Simulation summary

DFT (PBEsol) predicts that CaFeMnP₂ (I-4m2, no. 119) has a crystal density of 4.993 g/cm^3, an average nearest-neighbor distance ⟨d_NN⟩ of 2.359 angstrom, a unit-cell edge length a of 3.829 angstrom, a c of 9.654 angstrom and an average of the 4 shortest interatomic distances from the P site of 2.192 angstrom.

MACE-MPA-0 (machine-learned potential) gives Pt2PdNiSi4 (Pm) (remark: without LO-TO splitting) a highest phonon wavenumber at q = 0 (without LO–TO splitting) of 390 cm-1.

DFT (PBEsol) gives HfN (P63/mmc) (remark: doubtful) a ⟨v_F⟩ of 5.088 10⁵ m/s.

DFT (PBEsol) predicts that HfO₆Sr₂Zr (P4/mmm, no. 123) has an atomic volume of 13.9 A^3/atom.

BLYP gives Ru₆Si₆Zr (P6/mmm, no. 191) an atomic volume of 15.4 A^3/atom.

PBE+D3(BJ) predicts that Mg₃O₄Sn (Cmmm, no. 65) has an atomic volume of 11.5 A^3/atom.

DFT (PBE) gives CNNbZr (P3m1, no. 156) a basal-plane resistivity scaling figure of merit (ρ_0λ) of 31.17 10⁻¹⁶ Ω m² and an out-of-plane (c-axis) ρλ product of 15.17 10⁻¹⁶ Ω m².

DFT (PBE) predicts that CrLaPb (P6₃/mmc, no. 194) has a net spin moment of 1.37 Bohr magnetons per atom.